Relaxed structures from a DFT study of interstitial K in InAl3As4 (P-43m)

They can include metastable forms and reference structures, such as a clean host or a free molecule. Learned potentials proposed many of the starting structures, and made any amorphous part.

A periodic cell (Al18As24In6K, charge +1), relaxed in r2SCAN with forces of up to 0.13 eV/Å left:
49
Lattice="-5.7807 -5.7807 5.7807 -5.7807 5.7807 5.7807 -5.7807 0 -11.5614" pbc="T T T"
As -7.301 -1.483 -10.031
As -7.317 1.522 -7.277
Al -8.841 -2.74 -5.897
In -5.798 0.058 -5.776
Al -8.704 2.89 -5.774
As -10.157 -4.294 -4.289
As -7.294 -1.421 -4.273
As -10.086 1.522 -4.267
Al -11.632 -2.907 -2.925
Al -2.872 0.046 -2.887
Al -8.665 0.063 -2.901
Al -11.61 2.878 -2.897
Al -5.792 2.888 -2.867
Al -5.662 -2.742 -2.729
As -9.936 -1.64 -1.644
As -13.092 1.482 -1.535
As -7.299 1.523 -1.479
As -7.276 -4.293 -1.412
As -4.203 -1.398 -1.4
As -10.152 4.184 -1.399
In -11.382 -0.208 -0.188
Al -8.656 -2.906 0.048
In -5.81 0.044 0.047
Al -8.652 2.88 0.06
K -12.994 1.425 1.427
As -10.071 -4.263 1.523
As -13.074 -1.547 1.506
As -7.31 -1.479 1.514
As -10.03 1.48 1.523
As -4.295 1.552 1.509
As -7.295 4.291 1.537
Al -5.821 -2.883 2.869
Al -8.668 0.006 2.932
Al -2.904 0.053 2.864
Al -5.799 2.902 2.916
Al -14.612 -0.123 3.045
As -4.377 -1.398 4.194
As -7.291 -4.246 4.285
As -10.066 -1.502 4.279
As -7.31 1.533 4.302
As -4.291 4.274 4.281
In -5.827 5.753 5.748
Al -8.691 -2.874 5.777
In -11.538 -0.03 5.824
In -5.831 0.036 5.809
Al -8.665 2.895 5.832
As -7.319 -1.488 7.282
As -10.075 1.519 7.303
Al -8.711 -0.003 8.665

A periodic cell (Al18As24In6K, charge -1), relaxed in r2SCAN:
49
Lattice="-5.7807 -5.7807 5.7807 -5.7807 5.7807 5.7807 -5.7807 0 -11.5614" pbc="T T T"
As -7.264 1.476 -7.289
Al -8.668 -2.771 -5.778
In -11.555 0.046 -5.785
In -5.747 0.004 -5.77
Al -8.683 2.733 -5.792
As -13.055 -1.472 -4.28
As -10.142 -4.154 -4.169
As -7.253 -1.467 -4.248
As -10.041 1.469 -4.238
Al -11.493 2.96 -2.967
Al -5.755 -2.854 -2.887
Al -2.885 -0.016 -2.912
Al -11.618 -2.817 -2.816
Al -8.625 0.005 -2.842
Al -5.691 2.835 -2.8
As -12.955 1.632 -1.591
As -7.234 -4.226 -1.463
As -10.002 -1.505 -1.486
As -4.248 -1.491 -1.516
As -7.253 1.486 -1.457
As -10.031 4.287 -1.488
Al -8.645 -2.86 0.036
In -5.771 -0.063 0.005
K -14.435 -0.018 0.006
In -11.406 0.007 0.04
In -0.122 0.078 -0.014
Al -8.645 2.917 -0.004
As -10.023 -4.285 1.504
As -7.278 -1.492 1.542
As -1.514 -1.49 1.494
As -10.002 1.544 1.541
As -4.274 1.485 1.474
As -7.282 4.285 1.497
As -12.944 -1.6 1.634
Al -5.829 2.808 2.829
Al -5.762 -2.878 2.911
Al -8.675 -0.02 2.906
Al -2.888 0.037 2.869
Al -14.392 0.022 3.028
As -7.327 -4.227 4.242
As -4.365 4.167 4.182
As -10.022 -1.504 4.314
As -4.275 -1.46 4.262
As -7.304 1.497 4.282
Al -8.652 -2.886 5.817
In -11.556 -0.026 5.774
Al -8.656 2.903 5.771
As -10.084 1.554 7.246
Al -8.674 0.085 8.558

A periodic cell (Al18As24In6K, atomic moments summing to 0.2 μB), relaxed in r2SCAN with forces of up to 0.13 eV/Å left:
49
Lattice="-5.7807 -5.7807 5.7807 -5.7807 5.7807 5.7807 -5.7807 0 -11.5614" pbc="T T T"
As -7.269 1.472 -7.291
Al -8.659 -2.778 -5.777
In -11.558 0.035 -5.782
In -5.746 0.015 -5.769
Al -8.67 2.758 -5.784
As -7.254 -1.469 -4.256
As -10.142 -4.165 -4.171
As -10.035 1.469 -4.244
Al -11.48 2.967 -2.967
Al -5.763 -2.862 -2.886
Al -8.627 0.008 -2.851
Al -2.882 -0.018 -2.905
Al -11.62 -2.811 -2.809
Al -5.691 2.825 -2.8
As -12.94 1.616 -1.586
As -7.238 -4.226 -1.462
As -10.005 -1.507 -1.492
As -4.254 -1.497 -1.515
As -7.259 1.491 -1.461
As -10.03 4.288 -1.489
Al -8.645 -2.868 0.035
In -5.771 -0.052 0.009
K -14.433 -0.008 0.007
In -11.4 0.023 0.044
In -0.127 0.058 -0.017
Al -8.645 2.908 -0.003
As -10.018 -4.28 1.509
As -7.278 -1.498 1.541
As -1.521 -1.499 1.5
As -4.272 1.487 1.477
As -7.283 4.28 1.497
As -12.946 -1.601 1.617
As -9.992 1.555 1.555
Al -5.835 2.814 2.824
Al -5.765 -2.872 2.907
Al -8.664 -0.016 2.911
Al -2.894 0.023 2.871
Al -14.401 0.032 3.017
As -7.328 -4.227 4.233
As -4.37 4.19 4.186
As -10.024 -1.501 4.31
As -4.275 -1.462 4.267
As -7.302 1.499 4.281
Al -8.661 -2.884 5.806
In -11.551 -0.016 5.785
Al -8.664 2.904 5.766
As -7.279 -1.479 7.278
As -10.079 1.553 7.253
Al -8.675 0.063 8.563

A periodic cell (Al18As24In6K, atomic moments summing to 0.4 μB), relaxed in r2SCAN with forces of up to 0.14 eV/Å left:
49
Lattice="-5.7807 -5.7807 5.7807 -5.7807 5.7807 5.7807 -5.7807 0 -11.5614" pbc="T T T"
Al -8.64 0.01 -8.652
As -10.02 -1.479 -7.285
As -7.268 1.535 -7.275
As -10.044 4.25 -7.296
Al -8.612 -2.82 -5.789
In -5.784 0.004 -5.776
Al -8.637 2.917 -5.764
In -11.452 0.038 -5.678
As -10.027 -4.202 -4.345
As -13.001 -1.536 -4.254
As -7.434 -1.296 -4.229
As -10.068 1.63 -4.21
Al -11.498 -2.892 -2.854
Al -5.887 -2.716 -2.943
Al -2.858 -0.018 -2.889
Al -5.75 2.838 -2.862
Al -11.595 2.983 -2.853
Al -8.752 0.135 -2.809
As -10.032 4.497 -1.667
As -7.241 -4.246 -1.553
As -13.203 1.528 -1.649
As -4.252 -1.523 -1.523
As -10.022 -1.483 -1.44
As -7.296 1.536 -1.419
In -11.729 0.024 -0.162
Al -8.734 3.091 -0.127
Al -8.63 -2.946 0.018
In -17.295 -0.022 0.012
In -5.731 -0.015 0.013
As -10.895 2.354 0.669
As -10.035 -4.299 1.516
As -7.09 -1.692 1.491
As -13.004 -1.498 1.519
As -1.526 -1.481 1.479
As -7.28 4.261 1.498
As -4.258 1.469 1.551
K -9.291 0.402 1.98
Al -14.395 0.121 2.767
Al -5.619 -3.025 2.907
Al -5.773 2.855 2.899
Al -7.625 -1.05 3.86
As -7.241 -4.318 4.28
As -7.252 1.446 4.284
As -10.023 -1.631 4.354
In -11.565 -0.031 5.732
Al -8.65 2.852 5.767
Al -8.622 -2.979 5.858
As -10.01 1.406 7.216
Al -8.69 -0.072 8.601

A periodic cell (Al18As24In6K, atomic moments summing to 0.4 μB), relaxed in r2SCAN with forces of up to 0.11 eV/Å left:
49
Lattice="-5.7807 -5.7807 5.7807 -5.7807 5.7807 5.7807 -5.7807 0 -11.5614" pbc="T T T"
Al -8.678 -0.051 -8.645
As -7.235 1.392 -7.247
Al -8.693 -2.947 -5.796
In -5.665 -0.135 -5.782
Al -7.715 1.893 -4.782
As -10.06 -4.336 -4.279
As -7.301 -1.565 -4.313
As -10.092 1.438 -4.265
As -13.081 -1.499 -4.206
Al -11.559 -2.957 -2.857
Al -8.694 -0.082 -2.884
Al -2.822 0.007 -2.943
Al -11.621 2.822 -2.924
Al -5.646 2.835 -2.739
As -4.279 -1.455 -1.618
As -10.075 4.17 -1.592
As -7.317 -4.267 -1.514
As -10.066 -1.564 -1.49
As -13.123 1.426 -1.52
As -7.272 1.415 -1.503
K -14.588 -1.775 -0.734
Al -8.742 2.789 -0.104
Al -8.67 -2.897 0.011
In -11.55 -0.056 0.011
In -5.739 -0.05 0.022
As -7.434 4.205 1.332
As -10.03 -4.29 1.495
As -7.311 -1.494 1.507
As -10.081 1.468 1.485
As -4.266 1.489 1.54
As -12.896 -1.538 1.718
Al -5.887 2.892 2.756
Al -5.821 -2.903 2.875
Al -14.449 -0.036 2.924
Al -8.68 0.002 2.899
Al -11.575 2.862 2.867
As -7.404 -4.161 4.303
As -4.292 -1.562 4.271
As -7.266 1.501 4.255
As -10.035 -1.45 4.365
Al -8.654 2.998 5.628
In -5.9 -5.701 5.765
In -5.793 -0.059 5.758
In -11.627 0.012 5.798
Al -8.711 -2.828 5.854
As -10.101 1.717 7.063
As -7.3 4.261 7.257
Al -8.788 0.2 8.419
As -10.909 -0.715 9.207

A periodic cell (Al18As24In6K, charge -1), relaxed in r2SCAN with forces of up to 0.10 eV/Å left:
49
Lattice="-5.7807 -5.7807 5.7807 -5.7807 5.7807 5.7807 -5.7807 0 -11.5614" pbc="T T T"
Al -8.651 0.031 -8.657
As -10.003 -1.477 -7.296
As -7.265 1.528 -7.264
Al -8.609 -2.82 -5.803
In -5.778 -0.005 -5.77
Al -8.641 2.92 -5.772
In -11.525 5.725 -5.781
In -11.458 0.005 -5.682
As -10.043 -4.201 -4.361
As -13.009 -1.53 -4.224
As -7.445 -1.301 -4.232
As -10.074 1.636 -4.219
Al -5.902 -2.711 -2.934
Al -2.862 -0.051 -2.893
Al -5.775 2.833 -2.861
Al -11.595 2.982 -2.851
Al -11.512 -2.892 -2.85
Al -8.77 0.137 -2.819
As -10.029 4.492 -1.674
As -7.246 -4.263 -1.564
As -13.183 1.517 -1.636
As -15.805 -1.52 -1.528
As -10.024 -1.496 -1.452
As -4.262 -1.529 -1.518
As -7.308 1.517 -1.431
In -11.691 0.025 -0.139
Al -8.724 3.083 -0.14
Al -8.623 -2.953 0.003
In -5.736 -0.028 0.025
As -10.882 2.359 0.684
As -10.036 -4.303 1.517
As -7.132 -1.681 1.458
As -13.014 -1.5 1.506
As -1.531 -1.472 1.504
As -4.25 1.498 1.522
As -7.279 4.25 1.486
K -9.234 0.479 2.092
Al -14.403 0.123 2.749
Al -5.673 -2.99 2.919
Al -5.77 2.867 2.911
Al -7.563 -1.13 3.931
As -7.248 -4.366 4.268
As -10.057 -1.626 4.315
As -7.218 1.483 4.318
In -11.556 -0.049 5.726
Al -8.587 -2.935 5.802
Al -8.631 2.868 5.769
As -10.03 1.432 7.219
Al -8.694 -0.047 8.595

A periodic cell (Al18As24In6K, atomic moments summing to 0.2 μB), relaxed in r2SCAN with forces of up to 0.15 eV/Å left:
49
Lattice="-5.7807 -5.7807 5.7807 -5.7807 5.7807 5.7807 -5.7807 0 -11.5614" pbc="T T T"
Al -8.624 -0.024 -8.641
As -10.033 -1.512 -7.28
As -7.265 1.508 -7.282
As -10.014 4.252 -7.213
In -11.492 -0.004 -5.754
In -5.762 0 -5.806
In -11.538 5.767 -5.759
Al -8.669 -2.85 -5.744
Al -8.629 2.871 -5.748
As -10.056 -4.27 -4.289
As -12.969 -1.52 -4.255
As -7.272 -1.452 -4.282
As -10.023 1.505 -4.252
As -13.041 4.266 -4.268
Al -11.521 -2.903 -2.861
Al -5.748 -2.831 -2.935
Al -8.646 0.004 -2.865
Al -2.914 -0.022 -2.94
Al -11.509 2.92 -2.901
Al -14.29 0.139 -2.744
As -7.399 -4.125 -1.637
As -10.053 -1.474 -1.493
As -4.259 -1.501 -1.509
As -7.267 1.511 -1.499
As -10.022 4.293 -1.508
As -12.965 1.61 -1.409
Al -8.696 -2.838 0.025
In -11.535 -0.014 0.037
In -5.785 -0.014 -0.018
Al -8.662 2.889 -0.011
As -10.053 -4.274 1.488
As -13.049 -1.501 1.519
As -7.273 -1.5 1.509
As -4.245 1.408 1.52
As -10.039 1.517 1.507
As -7.306 4.268 1.485
Al -11.551 -2.898 2.882
Al -5.746 -2.874 2.878
Al -14.466 -0.011 2.852
Al -8.693 -0.018 2.865
Al -5.857 2.696 3.056
As -7.193 -4.373 4.172
As -10.054 -1.521 4.24
As -7.367 1.405 4.377
In -11.742 0.192 5.574
Al -8.495 -3.076 5.689
Al -8.673 2.91 5.804
K -10.135 -1.429 7.197
As -10.048 1.545 7.284

A periodic cell (Al18As24In6K, atomic moments summing to 0.4 μB), relaxed in r2SCAN with forces of up to 0.13 eV/Å left:
49
Lattice="-5.7807 -5.7807 5.7807 -5.7807 5.7807 5.7807 -5.7807 0 -11.5614" pbc="T T T"
Al -8.638 0.005 -8.649
As -10.026 -1.487 -7.295
As -7.26 1.533 -7.285
Al -8.612 -2.834 -5.812
In -5.769 0.001 -5.795
Al -8.621 2.924 -5.775
In -11.42 0.033 -5.662
As -10.023 -4.207 -4.358
As -13.009 -1.533 -4.268
As -7.438 -1.294 -4.261
As -10.047 1.64 -4.211
Al -5.899 -2.697 -2.963
Al -11.501 -2.894 -2.876
Al -2.867 -0.025 -2.892
Al -5.743 2.835 -2.875
Al -11.588 2.982 -2.859
Al -8.741 0.132 -2.821
As -13.183 1.513 -1.655
As -10.013 4.49 -1.679
As -7.228 -4.244 -1.562
As -10.014 -1.495 -1.47
As -4.258 -1.531 -1.523
As -7.285 1.534 -1.436
In -11.682 0.02 -0.165
Al -8.722 3.075 -0.133
Al -8.631 -2.942 0.007
In -17.294 -0.024 -0.001
In -5.743 -0.022 0.015
As -10.891 2.361 0.647
As -10.03 -4.303 1.504
As -7.152 -1.646 1.494
As -12.986 -1.491 1.508
As -1.521 -1.478 1.479
As -7.283 4.248 1.504
As -4.269 1.452 1.56
K -9.383 0.498 2.196
Al -14.384 0.124 2.756
Al -5.658 -2.998 2.886
Al -5.774 2.846 2.908
Al -7.633 -1.07 3.896
As -7.251 -4.319 4.273
As -7.227 1.441 4.324
As -4.258 4.25 4.259
As -10.032 -1.661 4.388
In -11.571 -0.037 5.744
Al -8.647 2.852 5.775
Al -8.628 -3.007 5.874
As -10.029 1.423 7.221
Al -8.696 -0.062 8.594

A periodic cell (Al36As48In12K, atomic moments summing to 0.4 μB), relaxed in r2SCAN with forces of up to 0.10 eV/Å left:
97
Lattice="5.7807 11.5614 5.7807 5.7807 5.7807 -11.5614 -5.7807 11.5614 -5.7807" pbc="T T T"
Al 0.013 14.489 -14.457
Al 2.887 11.57 -14.431
As 4.257 13.106 -13.071
As 1.499 15.881 -13.071
As 4.231 18.878 -13.098
Al 2.889 8.706 -11.551
Al -2.867 14.448 -11.557
Al 2.872 14.486 -11.563
In -0.011 17.382 -11.562
In 5.739 17.392 -11.573
Al 2.873 20.266 -11.575
In -0.02 11.589 -11.55
As 4.274 10.097 -10.066
As 1.487 13.108 -10.055
As -1.505 15.857 -10.06
As 4.248 15.875 -10.06
As 1.494 18.888 -10.052
As 4.302 21.646 -10.11
As 7.184 18.898 -10.014
As 7.297 24.644 -10.043
Al 2.962 23.223 -8.808
Al 2.911 5.788 -8.675
Al 5.775 8.701 -8.688
Al 2.864 11.577 -8.693
Al 5.766 14.488 -8.692
Al 2.872 17.379 -8.662
Al 0.002 14.489 -8.649
Al 8.54 17.455 -8.619
Al 5.732 20.288 -8.643
As 1.516 21.824 -7.484
As 4.269 7.323 -7.302
As 1.464 10.078 -7.321
As 7.279 10.088 -7.31
As -1.528 13.096 -7.307
As 4.251 13.094 -7.333
As 7.239 15.873 -7.279
As 4.226 18.892 -7.255
As 10.03 18.882 -7.274
As 7.27 21.646 -7.268
As 4.293 24.664 -7.315
As 1.503 15.886 -7.24
In -0.216 17.422 -5.978
Al 2.803 20.431 -5.931
Al 2.872 8.716 -5.819
In -0.024 11.586 -5.805
In 5.769 11.606 -5.819
Al 2.892 14.424 -5.776
Al -2.882 14.486 -5.783
Al 8.695 14.514 -5.836
In 5.771 17.386 -5.757
In 0.031 5.808 -5.748
As 0.662 19.722 -5.109
As 7.351 13.1 -4.384
As 1.477 7.358 -4.304
As -1.535 10.075 -4.318
As 4.26 10.105 -4.325
As -4.283 13.103 -4.296
As 1.497 13.063 -4.281
As 4.435 15.677 -4.295
As -1.482 15.882 -4.284
As 10.07 15.864 -4.293
As 7.301 18.865 -4.266
As 4.25 21.616 -4.295
K 2.208 17.714 -3.819
Al 2.804 5.788 -2.976
Al -0.137 20.405 -2.961
Al -0.002 2.888 -2.876
Al -0.037 8.716 -2.905
Al 5.762 8.74 -2.914
Al -2.911 11.579 -2.922
Al 2.886 11.569 -2.891
Al -0.002 14.438 -2.902
Al 5.909 14.351 -2.876
Al 5.756 20.211 -2.902
Al 2.877 23.126 -2.904
Al 3.866 16.297 -1.94
As 4.099 7.37 -1.679
As -1.488 18.889 -1.55
As 1.494 4.295 -1.512
As 1.457 10.103 -1.515
As 4.274 13.074 -1.505
As 7.323 15.847 -1.494
As 4.238 18.805 -1.548
As 1.492 21.615 -1.529
As 1.491 15.74 -1.424
In 0.009 0.023 -0.024
In -0.002 5.822 -0.014
Al 2.87 8.741 -0.011
In 5.772 11.537 0
In 0.029 17.392 -0.025
Al 2.88 20.208 -0.026
Al 2.884 14.393 0.086
As 1.505 7.327 1.492
As 4.089 10.251 1.529
As 7.278 13.076 1.496
As 4.279 15.849 1.532
Al 2.888 5.816 2.874

A periodic cell (Al36As48In12K, atomic moments summing to 0.3 μB), relaxed in r2SCAN:
97
Lattice="5.7807 11.5614 5.7807 5.7807 5.7807 -11.5614 -5.7807 11.5614 -5.7807" pbc="T T T"
As 1.501 15.824 -13.065
In -0.012 17.318 -11.56
Al 2.868 20.206 -11.555
Al 2.899 8.627 -11.526
Al 2.863 14.467 -11.522
K 7.174 21.695 -10.166
As -1.511 15.809 -10.058
As 1.493 18.819 -10.053
As 4.281 10.032 -10.045
As 1.498 13.05 -10.044
As 4.269 15.835 -10.041
As 4.215 21.591 -10.036
Al 5.789 8.643 -8.669
Al 2.883 11.532 -8.671
Al -0.015 14.423 -8.663
Al 5.766 14.432 -8.668
Al 2.841 17.288 -8.67
Al 8.687 17.293 -8.653
Al -0.002 20.205 -8.671
Al 2.876 23.095 -8.658
Al 5.778 26.008 -8.675
Al 5.654 20.052 -8.506
As 4.276 7.265 -7.297
As 1.504 10.028 -7.291
As 7.284 10.042 -7.29
As -1.517 13.046 -7.285
As 4.261 13.049 -7.297
As 1.48 15.802 -7.272
As 7.263 15.833 -7.294
As 1.511 21.584 -7.291
As 4.275 24.612 -7.303
As 4.165 18.74 -7.187
As 7.298 21.593 -7.214
Al 2.898 8.642 -5.794
In 0.001 11.538 -5.792
In 5.779 11.552 -5.792
Al -2.89 14.423 -5.771
Al 2.889 14.425 -5.781
Al 8.627 14.477 -5.766
In -0.012 17.333 -5.783
In 5.757 23.115 -5.764
Al 2.897 25.984 -5.788
In 5.785 17.294 -5.748
Al 2.853 20.223 -5.743
As 1.517 7.269 -4.281
As -1.504 10.044 -4.28
As 4.29 10.022 -4.301
As -4.272 13.04 -4.271
As 1.508 13.039 -4.287
As 7.301 13.042 -4.287
As -1.51 15.823 -4.279
As 4.27 15.803 -4.267
As 10.053 15.828 -4.282
As 1.493 18.823 -4.26
As 7.28 18.821 -4.257
As 4.268 21.596 -4.263
Al 0.034 2.847 -2.88
Al 2.89 5.751 -2.897
Al 0.037 8.686 -2.916
Al -2.884 11.539 -2.883
Al 2.891 11.507 -2.939
Al 0.005 14.425 -2.913
Al 5.818 14.442 -2.926
Al 2.902 17.316 -2.902
Al 8.676 17.316 -2.891
Al 5.773 20.203 -2.882
Al 0.015 20.259 -2.934
Al 2.888 23.097 -2.884
Al -2.751 5.89 -2.75
As -1.67 19.005 -1.672
As 4.373 12.96 -1.616
As 1.523 15.812 -1.566
As 1.516 4.252 -1.499
As 4.263 7.269 -1.519
As 1.52 10.054 -1.511
As -1.509 13.068 -1.509
As 7.298 15.814 -1.512
As 4.259 18.832 -1.505
As 1.499 21.609 -1.507
As -1.425 7.373 -1.424
In -0.24 17.494 -0.24
Al 3.052 14.275 -0.128
In 0.015 5.737 0.016
Al 2.892 8.651 -0.013
In -0.015 11.535 -0.015
In 5.812 11.514 0.005
In 5.798 17.335 -0.023
Al 2.885 20.227 -0.002
In -0.005 23.11 -0.004
As 1.487 7.287 1.488
As 4.266 10.053 1.483
As 1.519 12.983 1.52
As 7.304 13.041 1.5
As 4.348 15.813 1.516
As 1.482 18.869 1.483
Al 2.843 5.749 2.844
As 4.269 13.059 4.27

A periodic cell (Al18As24In6K, charge -1), relaxed in r2SCAN with forces of up to 0.12 eV/Å left:
49
Lattice="-5.7807 -5.7807 5.7807 -5.7807 5.7807 5.7807 -5.7807 0 -11.5614" pbc="T T T"
As -10.05 -1.521 -7.261
As -7.31 1.48 -7.253
As -10.026 4.256 -7.273
Al -8.694 -2.871 -5.742
In -11.51 0.025 -5.735
In -5.747 0.034 -5.73
Al -8.663 2.892 -5.725
As -10.066 -4.351 -4.309
As -13.051 -1.512 -4.287
As -7.372 -1.392 -4.303
As -10.04 1.527 -4.183
Al -11.63 -3.017 -2.976
Al -14.408 -0.025 -2.865
Al -2.917 0.004 -2.867
Al -11.583 2.908 -2.871
Al -8.616 0.044 -2.714
Al -6.817 -1.883 -1.879
As -10.079 -1.69 -1.683
As -7.081 1.676 -1.616
As -4.277 -1.546 -1.531
As -13.067 1.527 -1.478
As -10.081 4.254 -1.458
As -7.417 -4.328 -1.363
In -11.537 -0.19 -0.248
Al -8.536 2.886 -0.081
Al -8.646 -2.758 0.048
In -5.803 0.027 0.012
As -9.216 0.695 0.675
As -10.002 -4.221 1.501
As -1.534 -1.507 1.527
As -13.038 -1.433 1.494
As -4.267 1.533 1.513
As -7.29 4.279 1.541
As -7.092 -1.628 1.619
K -11.348 1.94 2.099
Al -11.432 -2.763 2.807
Al -8.473 -0.058 2.861
Al -14.492 -0.021 2.946
Al -2.913 0.007 2.911
Al -5.764 2.899 2.905
Al -5.681 -3.017 2.968
As -7.291 -4.308 4.314
As -9.985 -1.411 4.253
As -7.245 1.529 4.312
Al -8.672 -2.862 5.774
In -11.567 -0.014 5.8
Al -8.69 2.898 5.789
In -5.797 5.716 5.771
As -10.002 1.446 7.301

A periodic cell (Al18As24In6K, charge -1), relaxed in r2SCAN with forces of up to 0.17 eV/Å left:
49
Lattice="-5.7807 -5.7807 5.7807 -5.7807 5.7807 5.7807 -5.7807 0 -11.5614" pbc="T T T"
As -7.361 1.646 -7.461
As -10.014 -1.541 -7.314
K -6.925 -1.207 -7.026
Al -8.619 2.931 -5.808
Al -8.718 -3.083 -5.667
In -6.604 0.932 -4.865
As -9.954 1.397 -4.39
As -13.007 -1.491 -4.318
As -13.019 4.243 -4.306
As -10.09 -4.397 -4.197
As -7.296 -1.684 -4.155
Al -11.295 2.771 -2.971
Al -11.515 -2.871 -2.905
Al -8.625 -0.059 -2.867
Al -14.39 -0.002 -2.916
Al -2.823 -0.021 -2.912
As -7.207 -4.3 -1.485
As -15.802 -1.456 -1.509
As -10.035 -1.523 -1.48
As -4.197 -1.534 -1.528
As -12.997 1.479 -1.53
As -7.219 1.48 -1.523
As -9.901 4.231 -1.477
In -5.742 -0.04 -0.071
Al -8.604 -2.904 -0.017
In -11.515 0.008 0.013
Al -8.571 2.858 -0.027
As -4.309 1.574 1.373
As -9.885 -4.27 1.505
As -12.991 -1.49 1.5
As -7.211 -1.507 1.482
As -9.965 1.487 1.478
As -7.214 4.261 1.506
Al -2.982 0.084 2.708
Al -11.446 -2.895 2.881
Al -5.73 -2.905 2.862
Al -14.368 -0.062 2.941
Al -8.596 -0.001 2.857
Al -11.474 2.81 2.901
Al -5.715 2.93 2.883
As -7.218 1.519 4.229
As -7.247 -4.268 4.254
As -9.991 -1.453 4.268
Al -8.611 -2.844 5.73
In -5.763 -0.021 5.704
In -11.509 -0.008 5.802
Al -8.608 2.872 5.757
In -5.791 5.779 5.753
As -9.992 1.503 7.269

A periodic cell (Al18As24In6K, atomic moments summing to 0.4 μB), relaxed in r2SCAN with forces of up to 0.16 eV/Å left:
49
Lattice="-5.7807 -5.7807 5.7807 -5.7807 5.7807 5.7807 -5.7807 0 -11.5614" pbc="T T T"
Al -8.642 0.01 -8.653
As -10.03 -1.483 -7.295
As -7.268 1.533 -7.279
Al -8.618 -2.827 -5.803
In -5.783 0 -5.783
Al -8.633 2.922 -5.77
In -11.43 0.037 -5.661
As -10.029 -4.204 -4.352
As -13.007 -1.535 -4.264
As -7.441 -1.298 -4.244
As -10.055 1.636 -4.205
Al -5.895 -2.709 -2.951
Al -11.503 -2.894 -2.865
Al -2.865 -0.023 -2.895
Al -5.75 2.836 -2.87
Al -11.596 2.982 -2.855
Al -8.748 0.131 -2.811
As -10.029 4.495 -1.675
As -7.237 -4.247 -1.557
As -13.19 1.517 -1.646
As -10.022 -1.49 -1.452
As -4.254 -1.529 -1.524
As -7.293 1.536 -1.426
In -11.699 0.023 -0.149
Al -8.732 3.089 -0.135
Al -8.634 -2.947 0.013
In -17.3 -0.018 0.005
In -5.736 -0.021 0.013
As -10.894 2.36 0.662
As -10.037 -4.303 1.51
As -7.116 -1.678 1.489
As -13.001 -1.495 1.515
As -1.526 -1.479 1.48
As -7.282 4.251 1.5
As -4.266 1.463 1.551
K -9.276 0.481 2.08
Al -14.393 0.123 2.762
Al -5.634 -3.019 2.887
Al -5.773 2.85 2.907
Al -7.617 -1.081 3.885
As -7.251 -4.314 4.271
As -7.228 1.44 4.314
As -4.263 4.254 4.264
As -10.029 -1.637 4.358
In -11.568 -0.035 5.737
Al -8.644 2.851 5.768
Al -8.634 -2.987 5.86
As -10.013 1.411 7.215
Al -8.69 -0.067 8.601

A periodic cell (Al36As48In12K, charge +1), relaxed in r2SCAN:
97
Lattice="5.7807 11.5614 5.7807 5.7807 5.7807 -11.5614 -5.7807 11.5614 -5.7807" pbc="T T T"
As 1.418 18.839 -15.813
Al 2.728 17.201 -14.286
As 4.237 13.076 -13.066
As 4.251 24.636 -13.052
As 1.399 15.733 -12.955
As 4.245 18.844 -12.971
In 5.748 11.608 -11.541
Al 2.889 14.412 -11.507
In 5.784 17.318 -11.519
In -0.032 17.354 -11.505
Al 2.857 20.236 -11.507
In 5.729 23.157 -11.505
As 4.289 10.042 -10.083
As 1.494 13.037 -10.031
As 7.276 13.067 -10.032
As -1.529 15.821 -10.041
As 4.262 15.825 -10.035
As 1.496 18.835 -10.015
As 7.28 18.837 -10.028
As 4.259 21.608 -10.026
As 7.275 24.633 -10.023
Al 2.939 11.556 -8.709
Al -0.007 14.444 -8.67
Al 5.769 14.443 -8.657
Al 8.658 17.314 -8.661
Al 5.769 20.22 -8.652
Al 8.648 23.105 -8.653
Al 5.725 25.973 -8.662
Al 5.745 8.675 -8.643
Al 8.645 11.571 -8.635
Al 2.874 17.314 -8.647
Al -0.013 20.216 -8.647
Al 2.862 23.1 -8.65
As 1.651 9.894 -7.427
As 4.27 7.251 -7.282
As 7.27 10.043 -7.267
As -1.517 13.05 -7.314
As 4.269 13.054 -7.283
As 1.491 15.816 -7.265
As 7.274 15.816 -7.279
As 4.254 18.836 -7.289
As 10.028 18.841 -7.296
As 1.486 21.599 -7.268
As 7.269 21.608 -7.269
As 4.231 24.612 -7.271
In 0.196 11.348 -5.981
Al -3.061 14.594 -5.886
Al 2.934 8.616 -5.751
In 5.776 11.555 -5.767
Al 2.901 14.441 -5.769
Al 8.648 14.441 -5.759
In 5.768 17.325 -5.797
In 11.515 17.325 -5.787
In 0.008 17.365 -5.788
Al 2.879 20.214 -5.777
Al 8.659 20.219 -5.781
In 5.764 23.118 -5.779
K -1.423 12.971 -4.35
As 1.493 7.29 -4.273
As -1.506 10.012 -4.28
As 4.28 10.039 -4.265
As 1.536 13.044 -4.267
As 7.275 13.055 -4.254
As 4.276 15.83 -4.268
As 10.037 15.822 -4.264
As -1.517 15.906 -4.258
As 1.503 18.848 -4.256
As 7.291 18.808 -4.295
As 4.265 21.602 -4.28
Al 2.893 5.798 -2.911
Al -0.008 8.652 -2.871
Al 2.898 11.535 -2.871
Al 5.767 14.436 -2.876
Al 8.653 17.315 -2.879
Al 2.919 17.359 -2.896
Al -0.01 20.224 -2.873
Al 5.767 20.177 -2.947
Al 2.874 23.096 -2.894
Al 0.115 14.59 -2.713
As 1.398 4.36 -1.589
As 4.246 7.287 -1.497
As 1.492 10.044 -1.491
As 4.257 13.059 -1.494
As 7.267 15.823 -1.493
As 4.278 18.86 -1.504
As 1.49 21.611 -1.488
As 1.583 15.931 -1.387
Al 2.875 8.665 0.021
In 5.768 11.55 0.011
Al 2.908 14.423 0.048
Al 8.644 14.44 0.016
In 5.774 17.339 0.001
Al 2.869 20.209 0.006
As 4.271 10.043 1.515
As 7.272 13.052 1.522
As 4.265 15.845 1.513
Al 5.737 14.425 2.868
